DFT-PBEsol gives CaCu5-type SrCu$_{5}$ (P6/mmm) a formation energy of -0.04 eV/atom.

DFT-r2SCAN gives the (100) surface of In5As4Sb (I-4m2) (4.4 Å film) (remark: doubtful: it includes the strain energy of another functional's geometry) a surface energy per unit area of 0.44 J m-2.

PET-OMAD-S (machine-learned potential) predicts that Sn$_{3}$Si$_{2}$GeC$_{6}$ (Cm) has a bulk modulus B of 158 GPa.

RPBE gives a (010)-oriented m-hafnium oxide surface (5.2 Å thick layer) an E$_{vac}$ − E$_{CBM}$ of 1.94 eV. Experimentally, HfO2 (phase not stated) has an electron affinity of 2.5 eV.

DFT-PBE gives a (110)-oriented Y$_{2}$Sc$_{2}$InN$_{5}$ surface (I4/mmm) (4.8 Å thick layer) an average nearest-neighbor distance of 2.207 angstrom, a slab thickness d between the centres of the outermost atoms of 2.458 angstrom and a min. internuclear distance of 2.100 angstrom.

DFT-PBE gives the (010) surface of HfTiO4 (P21/m) (5.5 Å film) an ionization potential of 7.38 eV.

DFT-PBEsol gives Ga4YInAl4N10 (Pm) a formation energy referenced to the R3m phases of Ga$_{2}$InAl$_{2}$N$_{5}$ and Ga$_{2}$YAl$_{2}$N$_{5}$ of -16.85 meV atom⁻¹.

PET-OMat-S+D3(BJ) (machine-learned potential) gives Cd6SeSTe4 (P3) a polycrystalline transverse sound velocity of 1.492 km/s and a Debye temperature derived from elastic moduli of 157.9 K.

DFT (LDA) predicts that a (11$\bar{2}$0)-oriented Ga$_{2}$PSb surface (R3m) (6.1 Å thick layer) (remark: doubtful) has a N(E) within ~0.2 eV of E$_{F}$ of 0.118 states/eV per atom.

HSE06@PBE predicts that the (100) surface of TaNO (C2/m) (18.6 Å film) has an E$_{vac}$ − E$_{CBM}$ of 4.00 eV.

DFT-PBEsol predicts that a (11$\bar{2}$0)-oriented PbCdTe$_{2}$ surface (R$\bar{3}$m) (8.8 Å thick layer) has a calculated energy gap of 0.49 eV.

DFT-PBE predicts that a (100)-oriented PtCdPb surface (P4/nmm) (7.1 Å thick layer) has a surface energy per unit area of 0.53 J m-2.

DFT-HSE06 gives a $\mathrm{Au_{Pb}}$ center (site 3 of 3) in Pb$_{3}$ZrTi$_{2}$O$_{9}$ (P4mm) (substitution level 1/6) a calculated energy gap between occupied and unoccupied states of 1.833 eV, a M$_{tot}$ per cell of 1 Bohr magnetons and a maximum site-projected spin moment of 0.511 Bohr magnetons.

DFT (LDA) gives YCl (R-3m) an average volume per atom of 25.5 Å3/atom.

PBE0@PBE predicts that LaYTa$_{2}$O$_{8}$ (P2) has a calculated largest E$_{g}$ near the Fermi energy of 6.575 eV and a calculated energy gap between occupied and unoccupied states of 6.575 eV.

DFT-PBEsol predicts that a (110)-oriented zinc-blende aluminum phosphide surface (7.7 Å thick layer) has an E$_{vac}$ − E$_{CBM}$ of 4.46 eV.

DFT-r2SCAN predicts that the (100) surface of TiSiGe (Fdd2) (3.7 Å film) has a N(E) within ~0.2 eV of E$_{F}$ of 0.534 states/eV per atom.

rev-vdW-DF2 gives a 2D slab of PbSnO$_{2}$ (P4mm) (4-layer) (remark: doubtful) a WF of 2.22 eV.

DFT-PBEsol gives the (11-20) surface of PbSnSSe (P3m1) (6.2 Å film) an average nearest-neighbor distance of 2.621 angstrom, a slab thickness d between the centres of the outermost atoms of 3.937 angstrom and a min. internuclear distance of 2.533 angstrom.

HSE03 gives Ga$_{5}$AlP$_{2}$NAs$_{3}$ (Pm) (remark: doubtful: it includes the strain energy of another functional's geometry) a formation energy referenced to the Pm phases of Ga$_{5}$AlP$_{3}$As$_{3}$ and Ga$_{5}$AlN$_{3}$As$_{3}$ of 47.00 meV atom⁻¹.

HSE06@PBE gives Cd$_{2}$HgS$_{3}$ (P3m1) a calculated largest E$_{g}$ near the Fermi energy of 1.173 eV and a calculated energy gap between occupied and unoccupied states of 1.173 eV.

DFT-PBE gives In$_{2}$GaAlN$_{4}$ (Cm) an effective mass of electrons of 0.11 m_e.

DFT-PBE gives a (001)-oriented AgAl$_{3}$ surface (C2/m) (9.6 Å thick layer) (remark: doubtful: it includes the strain energy of another functional's geometry) a surface energy per unit area of 0.96 J m-2.

PET-MAD-S 1.6 (machine-learned potential) predicts that CuHg$_{3}$S$_{4}$ (Pmm2) has a modulus of rigidity (Hill average) of 15.10 GPa and a VRH Young's modulus of 41.75 GPa.